First-principles data

## HfO₂/SiO₂ gate stack on Si(001), added Al atom (bonded to 1 O at 1.70 Å and 2 Si at 2.38 Å; 0.7 Å into the Si from the Si/SiO2 interface at the channel's upper face) at a Si dangling bond (backed by two Si and one O) with Al in place of the Si (charge 0; 0.7 Å into the Si from the Si/SiO2 interface at the channel's upper face) in a stack
PBEsol ΔSCF on HSE06 geometries results
remark: atoms' shifts narrowly missed their lab check; one small model of the interface; a final state kept from drawing electrons into an empty level
core-level Al 2p binding energy (from the valence band maximum of Si, calibrated to one measured line): 73.65 eV